Computed values

PBEsol gives tetragonal molybdenum(IV) oxide a total magnetic moment per atom of 0.65 μ_B/atom.